Calculated properties

* reactant complex of the gas-phase reaction HfCpCl3 + Si(OH)(CH3)(OSiH3)2 → Hf(OSi(CH3)(OSiH3)2)Cl3 + CpH, singlet; second reactant: a molecular model of a silanol beside a methyl; surface modeled: a low-k organosilicate: PBE0-D3(BJ)//ωB97X-D3(BJ) (remark: not checked against measurements) H − H(separated reactants) at 298 K -58.5 kJ mol⁻¹
* encounter complex for gas-phase conversion of Nb(CH3)3Cl2 and AlCl3 into Nb(CH3)2Cl3 and Al(CH3)Cl2 by ligand exchange, singlet: PBE0-D3(BJ)//ωB97X-D3(BJ) (remark: not checked against measurements) H − H(separated reactants) at 298 K -71.0 kJ mol⁻¹
* product complex of the gas-phase reaction Hf(N(CH3)2)3Cp + HOSiH2OSiH2OH → Hf(OSiH2OSiH2OH)(N(CH3)2)3 + CpH, singlet; second reactant: a molecular model of a pair of neighbouring silanols; surface modeled: silica: PW6B95-D3(BJ)//ωB97X-D3(BJ) (remark: not checked against measurements) H − H(separated reactants) at 298 K -71.6 kJ mol⁻¹
* entrance-channel complex of the gas-phase ScBr3 + N2H4 → Sc(NH2NH)Br2 + HBr protolysis, singlet: r2SCAN-D4//ωB97X-D3(BJ) (remark: not checked against measurements) H − H(separated reactants) at 298 K -160.5 kJ mol⁻¹
* the reactant complex of the gas-phase protolysis MoO2F2 + N2H4 → MoO2(NH2NH)F + HF, singlet: r2SCAN-D4//ωB97X-D3(BJ) (remark: not checked against measurements) H − H(separated reactants) at 298 K -103.0 kJ mol⁻¹
* the product complex of the gas-phase protolysis Rh(CH2CHCHCH2)Cp + N2H4 → Rh(CH2CHCHCH2)(NH2NH) + CpH, singlet: r2SCAN-D4//ωB97X-D3(BJ) (remark: not checked against measurements) H − H(separated reactants) at 298 K 62.2 kJ mol⁻¹
* the reactant complex of the gas-phase ligand exchange SiH3N(CH3)2 + Al(C2H5)3 → SiH3CH2CH3 + Al(N(CH3)2)(C2H5)2, singlet: PW6B95-D3(BJ)//ωB97X-D3(BJ) (remark: not checked against measurements) H − H(separated reactants) at 298 K -93.1 kJ mol⁻¹
* reactant adduct of the vapor-phase abstraction step WO2Cl2 + H → WO2Cl + HCl, doublet: r2SCAN-D4//ωB97X-D3(BJ) (remark: not checked against measurements; strong spin-orbit coupling is left out) H − H(separated reactants) at 298 K -3.0 kJ mol⁻¹